Computed values

Compound & Space group & System & Functional & Calculated direct band gap [eV] & observed \\
\hline
rubidium niobate (RbNbO₃) & P4mm, no. 99 & - & GW (G0W0@PBE) & 4.221 & - \\
AgSbCl₄ & C2/m, no. 12 & (100) plane strained biaxially by +2% & PBE0 & 3.490 & - \\
Sr2TiN2Br2 & I4/mmm & at 20 GPa & HSE06 & 1.308 & - \\
indium gallium aluminum nitride InGaAl₂N₄ & Pm, no. 6 & - & r²SCAN & 2.209 & - \\
PbGeSSe & Pmn2₁, no. 31 & - & LDA & 0.337 & - \\
cinnabar-type mercury selenide & - & - & PBE0@PBE & 2.298 & HgSe (F-43m): band gap = 0.0 eV (zero-gap material) \\
lead tin sulfide PbSnS₂ & R-3m, no. 166 & with the lattice vectors of PbSnSe₂ & PBE & 0.303 & - \\
Sr2ZrTiO6 & I4/m & - & rev-vdW-DF2 & 2.648 & - \\
AgNaClI & R3m, no. 160 & under 2 GPa & r²SCANh & 3.201 & - \\
Al₂B₂N₃P & Pmm2, no. 25 & under 2 GPa & HSE06@PBE & 2.705 & - \\
BiSb₃Se₂Te₄ & - & atomically thin sheet, uniaxial strain of -0.8% in the sheet plane, transverse to the shortest primitive vector & PBE & 0.967 & - \\
titanium tin sulfide TiSn₃S₈ & R-3m, no. 166 & +3% axial strain in the [11-20] direction & HSE06 & 1.230 & - \\